PBEsol on r2SCAN+rVV10 geometries gives aluminum replacing hafnium paired with a vacancy of oxygen at the 180-degree domain wall on (100) in polar orthorhombic (Pca21) HfO2 (with the tetragonal pattern reversed and the polar layers in register, charge +1, defect at (0, 0, 0) and (0.25, -0.25, 0.25) of the non-polar parent's cell, 3-fold O site, one defect per 51 Å² of wall) (remark: not checked against measurements; the defect changes its form as the wall passes; a layer can be half reversed, so the wall's places are only nominal; the wall slides freely from some places; the wall is held partway through a step, so it depends on the defects' spacing; uncorrected for its images' field, which can attract the wall) an E_bind (defect–wall, positive when attractive) of 0.989 eV.
PBEsol on r2SCAN+rVV10 geometries gives Y in place of Hf paired with a vacancy of O at the 180° domain wall on (100) in polar orthorhombic (Pca21) Hf0.5Zr0.5O2 (with the tetragonal pattern reversed and the polar layers in register, cations ordered in planes that alternate along c, charge +1, defect at (0, 0, 0) and (-0.25, -0.25, 0.25) of the non-polar parent's cell, 3-fold O site, one defect per 51 Å² of wall) (remark: not checked against measurements; the wall doesn't stay at some places; the wall slides freely from some places; the wall is held partway through a step, so it depends on the defects' spacing; uncorrected for its images' field, which can attract the wall) an E_bind (defect–wall, positive when attractive) of 1.009 eV.
PBEsol on r2SCAN+rVV10 geometries gives yttrium replacing hafnium paired with a vacancy of oxygen at the 180-degree domain wall on (100) in polar orthorhombic (Pca21) HfO2 (with the tetragonal pattern kept and the polar layers in register, charge +1, defect at (0.5, 0, 0.5) and (0.25, -0.25, 0.25) of the non-polar parent's cell, 3-fold O site, one defect per 51 Å² of wall) (remark: not checked against measurements; the wall slides freely from some places; the fixed cell favours places midway through a step; uncorrected for its images' field, which can attract the wall) an E_bind (defect–wall, positive when attractive) of 0.481 eV.
r2SCAN on r2SCAN+rVV10 geometries predicts that Ca substituting for Ba at the 180° domain wall on (100) in tetragonal BaTiO3 (with a and b clamped to SrTiO3, charge 0, defect at (0, 0, 0) of the non-polar parent's cell, one defect per 65 Å² of wall) (remark: not checked against measurements; the defect partly reverses its neighbours) has an E_bind (defect–wall, positive when attractive) of 0.000 eV and an abs(E_domain 1 − E_domain 2) of the defect of 0.000 eV.
HSE06 on r2SCAN+rVV10 geometries predicts that Si-for-Hf substitution at the (110)-plane 180° ferroelectric domain wall in o-phase (Pca2_1) HfO2 (with the tetragonal pattern reversed and the polar layers in register, charge 0, defect at (0, 0, 0) of the non-polar parent's cell, one defect per 73 Å² of wall) (remark: not checked against measurements; the wall is held partway through a step, so it depends on the defects' spacing) has an E_bind (defect–wall, positive when attractive) of 0.467 eV.
r2SCAN on r2SCAN+rVV10 geometries gives substitutional O on the N site at the 180° domain wall lying in the (10-10) plane of wurtzite AlN (the zigzag inversion boundary IDB*, charge +1, one defect per 185 Å² of wall) (remark: not checked against measurements; uncorrected for its images' field, which can attract the wall) an E_bind (defect–wall, positive when attractive) of 0.135 eV and an abs(E_domain 1 − E_domain 2) of the defect of 0.000 eV.
r2SCAN+rVV10 predicts that substitutional Al on the Zn site at the 180° domain wall lying in the (10-10) plane of wurtzite ZnO (the zigzag inversion boundary IDB*, charge +1, one defect per 201 Å² of wall) (remark: not checked against measurements; uncorrected for its images' field, which can attract the wall) has an E_bind (defect–wall, positive when attractive) of 0.122 eV and an abs(E_domain 1 − E_domain 2) of the defect of 0.002 eV.
r2SCAN on r2SCAN+rVV10 geometries predicts that N in place of O at the 180° domain wall on (010) in polar orthorhombic (Pca21) ZrO2 (with the tetragonal pattern reversed and the polar layers in register, which is locally Pbca, charge -1, defect at (0.25, 0.25, 0.25) of the non-polar parent's cell, 4-fold O site, one defect per 54 Å² of wall) (remark: not checked against measurements; uncorrected for its images' field, which can attract the wall) has an E_bind (defect–wall, positive when attractive) of 0.014 eV and an abs(E_domain 1 − E_domain 2) of the defect of 0.000 eV.